PBE0-D3(BJ) on r2SCAN+rVV10 geometries run on a-Hf2Si2O5N2, reaction Hf-N + H2 → Hf-H + H-N of one molecule with one Hf-N bond, single typical site: bond length 2.46 Å, Hf under attack with 5 O and 3 N neighbors, departing N with 1 Si and 3 Hf neighbors and angles to the bond of 94°, 94° and 127° (remark: not checked against measurements; a learned potential made the glass; the search is unsure in glasses with a metal) finished: energy of the molecule beside the bond before it reacts (relative to the free gas and the empty glass) = 0.92 eV
PBE0-D3(BJ) on r2SCAN+rVV10 geometries run on a-LaAlO3, reaction Al-O + NH3 → Al-NH2 + H-O of one molecule with one Al-O bond, at a representative 1.76 Å Al–O bond, with the attacked Al coordinated by 4 O, and the leaving O by 2 Al and 1 La at 120° and 134° to that bond (remark: not checked against measurements; a learned potential made the glass; other bonds change too; the search is unsure in glasses with a metal) finished: energy of the molecule beside the bond before it reacts (relative to the free gas and the empty glass) = 1.65 eV
r2SCAN+rVV10 run on amorphous Na2Si2O5, reaction Na-O + NH3 → Na-NH2 + H-O of one molecule with one Na-O bond, at one 2.33 Å bond picked as typical, with the attacked Na bonded to 5 O, and the leaving O to 1 Si and 3 Na at angles of 94°, 101° and 113° to the bond (remark: not checked against measurements; a learned potential made the glass; other bonds change too; the search is unsure in glasses with a metal) finished: energy of the molecule beside the bond before it reacts (relative to the free gas and the empty glass) = -0.35 eV
r2SCAN on r2SCAN+rVV10 geometries run on a-As2Se3, reaction Se-Se + H2O → Se-OH + H-Se of one molecule with one Se-Se bond, one 2.36 Å Se–Se bond picked for a low transition state, attacked Se bonded to 1 Se and 1 As, leaving Se bonded to 1 Se and 1 As at 99° to the bond (remark: not checked against measurements; a learned potential made the glass) finished: energy of the molecule beside the bond before it reacts (relative to the free gas and the empty glass) = -0.01 eV
r2SCAN+rVV10 run on amorphous SiO_x (x = 1.5) in a supercell of composition Si44O66, reaction Si-O + H2 → Si-H + H-O of one molecule with one Si-O bond, attack at the Si of one SiO4 unit, 1.6 Å bond taken as typical, leaving O shared by 2 Si with a bridging angle of 156° (remark: not checked against measurements; the glass is a bond-switching model) finished: energy of the molecule beside the bond before it reacts (relative to the free gas and the empty glass) = 0.20 eV
r2SCAN on r2SCAN+rVV10 geometries run on a-SnO2, reaction Sn-O + CH3OH → Sn-OCH3 + H-O of one molecule with one Sn-O bond, for one 1.92 Å Sn–O bond chosen for its low-energy transition state, attacked Sn coordinated by 6 O, leaving O by 2 Sn, Sn–O–Sn angle 140° (remark: not checked against measurements; a learned potential made the glass; other bonds change too; the search is unsure in glasses with a metal) finished: energy of the molecule beside the bond before it reacts (relative to the free gas and the empty glass) = 1.00 eV
r2SCAN+rVV10 run on amorphous Si2N2O, reaction Si-N + H2S → Si-SH + H-N of one molecule with one Si-N bond, at one 1.72 Å bond picked for a low transition state, with the attacked Si bonded to 1 O and 3 N, and the leaving N to 3 Si at angles of 87° and 122° to the bond (remark: not checked against measurements; a learned potential made the glass) finished: energy of the molecule beside the bond before it reacts (relative to the free gas and the empty glass) = 0.31 eV
r2SCAN on r2SCAN+rVV10 geometries run on C96H54 model of a-C:H at 36 at% H, reaction C=C + HBr → C(Br)-CH of one molecule with one C=C bond, at one 1.34 Å bond picked for a low transition state, with the attacked C bonded to 3 C, and the double bond's other C to 1 H and 2 C at angles of 119° and 126° to the bond (remark: not checked against measurements; the glass is a bond-switching model) finished: energy of the molecule beside the bond before it reacts (relative to the free gas and the empty glass) = 0.26 eV
r2SCAN+rVV10 run on a-GeS2, reaction S-S + HBr → S-Br + H-S of one molecule with one S-S bond, at one 2.06 Å bond picked for a low transition state, with the attacked S bonded to 1 S and 1 Ge, and the leaving S to 2 S at an angle of 107° to the bond (remark: not checked against measurements; a learned potential made the glass) finished: energy of the molecule beside the bond before it reacts (relative to the free gas and the empty glass) = -0.34 eV
PBE0-D3(BJ) on r2SCAN+rVV10 geometries run on amorphous GeSe, reaction Ge-Ge + H2 → Ge-H + H-Ge of one molecule with one Ge-Ge bond, at one 2.72 Å bond picked as typical, with the attacked Ge bonded to 2 Se and 1 Ge, and the leaving Ge to 2 Se and 2 Ge at angles of 114°, 115° and 127° to the bond (remark: not checked against measurements; a learned potential made the glass) finished: energy of the molecule beside the bond before it reacts (relative to the free gas and the empty glass) = -0.07 eV
PBE0-D3(BJ) on r2SCAN+rVV10 geometries run on amorphous Al2SiO5, reaction Al-O + H2 → Al-H + H-O of one molecule with one Al-O bond, at one 1.87 Å bond picked as typical, with the attacked Al bonded to 5 O, and the leaving O to 4 Al at angles of 84°, 123° and 138° to the bond (remark: not checked against measurements; a learned potential made the glass; the search is unsure in glasses with a metal) finished: energy of the molecule beside the bond before it reacts (relative to the free gas and the empty glass) = 0.20 eV
r2SCAN+rVV10 run on a-SiO2 with OH:Si = 1:6 (Si36O75H6 cell), reaction Si-OH + H2S → Si-SH + H2O of one molecule with one Si-OH bond, at a representative 1.61 Å Si–O bond, with the attacked Si coordinated by 4 O, and the leaving O by 1 H and 1 Si at 120° to that bond (remark: not checked against measurements; the glass is a bond-switching model) finished: energy of the molecule beside the bond before it reacts (relative to the free gas and the empty glass) = -0.50 eV
PBE0-D3(BJ) on r2SCAN+rVV10 geometries run on hydrogenated amorphous silicon carbide (SiC:H) with 42% H (modelled as Si40C44H60), reaction Si-CH3 + H2S → Si-SH + CH4 of one molecule with one Si-CH3 bond, at one 1.88 Å bond picked as typical, with the attacked Si bonded to 4 C, and the leaving C to 3 H and 1 Si at angles of 106°, 108° and 120° to the bond (remark: not checked against measurements; the glass is a bond-switching model) finished: energy of the molecule beside the bond before it reacts (relative to the free gas and the empty glass) = 0.27 eV
r2SCAN on r2SCAN+rVV10 geometries run on amorphous HfSiO4, reaction Si-O + NH3 → Si-NH2 + H-O of one molecule with one Si-O bond, at one 1.59 Å bond picked as typical, with the attacked Si bonded to 4 O, and the leaving O to 1 Si and 1 Hf at an angle of 157° to the bond (remark: not checked against measurements; a learned potential made the glass; other bonds change too; the search is unsure in glasses with a metal) finished: energy of the molecule beside the bond before it reacts (relative to the free gas and the empty glass) = -1.47 eV
PBE0-D3(BJ) on r2SCAN+rVV10 geometries run on amorphous Nb2O5, reaction Nb-O + NH3 → Nb-NH2 + H-O of one molecule with one Nb-O bond, at one 3.39 Å bond picked for a low transition state, with the attacked Nb bonded to 5 O, and the leaving O to 2 Nb at angles of 113° and 134° to the bond (remark: not checked against measurements; a learned potential made the glass; other bonds change too; the search is unsure in glasses with a metal; counted from a lower form of the glass) finished: energy of the molecule beside the bond before it reacts (relative to the free gas and the empty glass) = -1.01 eV
r2SCAN on r2SCAN+rVV10 geometries run on a-Ta2O5, reaction Ta-O + HBr → Ta-Br + H-O of one molecule with one Ta-O bond, attack at Ta 5-fold coordinated by O, leaving O 2-fold coordinated by Ta with a 147° bond angle, one 1.9 Å bond chosen for low TS and product energies (remark: not checked against measurements; a learned potential made the glass; the search is unsure in glasses with a metal) finished: energy of the molecule beside the bond before it reacts (relative to the free gas and the empty glass) = 0.81 eV